Computed values

crystal & space group & functional & ΔE$_{mix}$ vs. P3m1 BaMgAsH and P3m1 BaMgPH [meV atom⁻¹] \\
\hline
Mg$_6$Ba$_6$As$_5$PH$_6$ & P31m & HSE06 & 0.341 \\